r2SCAN+rVV10 predicts that polar orthorhombic (Pca21) ZrO<sub>2</sub> with Sb on 6.25% of the cation sites and compensating vacancies on 1.56% of the O sites (stress-free, one quasi-random Zr30Sb2O63 cell, uniform polarization reversal through the tetragonal structure) has a mean anion displacement relative to the cations of 0.497 Å and a path-averaged Z* per anion of -1.97 e.

r2SCAN+rVV10 predicts that polar orthorhombic HfO<sub>2</sub> whose cation sites are 6.25% Y and 6.25% Sc, with 3.12% of the O sites vacant to compensate (stress-free, one quasi-random Hf28Y2Sc2O62 cell, uniform polarization reversal with the polar and spacer layers swapping roles) has a mean anion displacement relative to the cations of 0.501 Å and a path-averaged Z* per anion of -1.95 e.

r2SCAN+rVV10 predicts that polar orthorhombic (Pca21) Hf<sub>0.5</sub>Zr<sub>0.5</sub>O<sub>2</sub> with Fe on 12.5% of the cation sites and compensating vacancies on 3.12% of the O sites (stress-free, one quasi-random Hf14Zr14Fe4O62 cell, uniform polarization reversal through the tetragonal structure) has a mean anion displacement relative to the cations of 0.472 Å and a path-averaged Z* per anion of -1.94 e.

r2SCAN+rVV10 gives cation–anion codoped Pca2₁ HfO<sub>2</sub> (V on 6.25% of cation sites, N on 3.12% of anion sites) (stress-free, one quasi-random Hf30V2O62N2 cell, uniform polarization reversal through the tetragonal structure) a mean anion displacement relative to the cations of 0.532 Å and a path-averaged Z* per anion of -1.93 e.

r2SCAN+rVV10 predicts that polar orthorhombic (Pca21) ZrO<sub>2</sub> with Gd on 6.25% of the cation sites and compensating vacancies on 1.56% of the O sites ((111) film at -1% biaxial strain, one quasi-random Zr30Gd2O63 cell, uniform polarization reversal through the tetragonal structure) has a mean anion displacement relative to the cations of 0.532 Å and a path-averaged Z* per anion of -2.00 e.

r2SCAN+rVV10 gives polar orthorhombic ZrO<sub>2</sub> whose cation sites are 12.5% La and 6.25% Ge, with 3.12% of the O sites vacant to compensate (stress-free, one quasi-random Zr26La4Ge2O62 cell, uniform polarization reversal with oxygen crossing the cation planes, through Pbcm) (remark: the polar phase is strongly distorted; a more distorted form of the stress-free polar phase is lower; includes an atom's hop to another site) a mean anion displacement relative to the cations of 0.823 Å and a path-averaged Z* per anion of -2.01 e.

r2SCAN+rVV10 gives polar orthorhombic (Pca21) ZrO<sub>2</sub> with Ca on 3.12% of the cation sites and compensating vacancies on 1.56% of the O sites ((111) film at +3% biaxial strain, one quasi-random Zr31CaO63 cell, uniform polarization reversal with the polar and spacer layers swapping roles) a mean anion displacement relative to the cations of 0.440 Å and a path-averaged Z* per anion of -1.97 e.

r2SCAN+rVV10 gives HfO<sub>2</sub> in the polar orthorhombic Pca2_1 phase ((011) film at -1% biaxial strain, uniform polarization reversal with oxygen crossing the cation planes, through Pbcm) a mean anion displacement relative to the cations of 0.675 Å and a path-averaged Z* per anion of -2.03 e.

r2SCAN+rVV10 predicts that polar orthorhombic (Pca21) Hf0.5Zr0.5O2 with Y on 6.25% of the cation sites, Ga on 6.25% of the cation sites and compensating vacancies on 3.12% of the O sites (stress-free, one quasi-random Hf14Zr14Y2Ga2O62 cell, uniform polarization reversal with oxygen crossing the cation planes, through Pbcm) has a mean anion displacement relative to the cations of 0.761 Å and a path-averaged Z* per anion of -2.03 e.

r2SCAN+rVV10 predicts that Te-doped polar orthorhombic ZrO<sub>2</sub> (Pca2₁) with Te on 6.25% of cation sites (stress-free, one quasi-random Zr30Te2O64 cell, uniform polarization reversal with oxygen crossing the cation planes, through Pbcm) has a mean anion displacement relative to the cations of 0.714 Å and a path-averaged Z* per anion of -2.08 e.

r2SCAN+rVV10 gives Lu-substituted wurtzite Ga<sub>0.75</sub>Sc<sub>0.25</sub>N (12.5% cation-site substitution) (stress-free, one quasi-random Ga30Sc12Lu6N48 cell, uniform polarization reversal through the layered hexagonal structure) a mean anion displacement relative to the cations of 1.126 Å and a path-averaged Z* per anion of -3.04 e.

r2SCAN+rVV10 predicts that Ti-doped polar orthorhombic ZrO<sub>2</sub> (Pca2₁) with Ti on 6.25% of cation sites ((111) film at 0% biaxial strain, one quasi-random Zr30Ti2O64 cell, uniform polarization reversal with the polar and spacer layers swapping roles) has a mean anion displacement relative to the cations of 0.561 Å and a path-averaged Z* per anion of -1.97 e.

r2SCAN+rVV10 gives cerium-doped Pca2_1 HfO<sub>2</sub> (12.5% of cation sites) with the dopants filling neighbouring cation planes perpendicular to the polar c axis successively (stress-free, Hf28Ce4O64 cell, uniform polarization reversal with oxygen crossing the cation planes, through Pbcm) a mean anion displacement relative to the cations of 0.741 Å and a path-averaged Z* per anion of -2.05 e.

r2SCAN+rVV10 predicts that polar orthorhombic (Pca21) Hf0.5Zr0.5O2 with La on 6.25% of the cation sites and compensating vacancies on 1.56% of the O sites ((001) film at -1% biaxial strain, one quasi-random Hf15Zr15La2O63 cell, uniform polarization reversal through the tetragonal structure) (remark: the tetragonal structure is distorted) has a mean anion displacement relative to the cations of 0.526 Å and a path-averaged Z* per anion of -2.00 e.

r2SCAN+rVV10 predicts that polar orthorhombic (Pca21) HfO2 with Sc on 3.12% of the cation sites and F on 1.56% of the anion sites (stress-free, one quasi-random Hf31ScO63F cell, uniform polarization reversal with the polar and spacer layers swapping roles) has a mean anion displacement relative to the cations of 0.566 Å and a path-averaged Z* per anion of -1.93 e.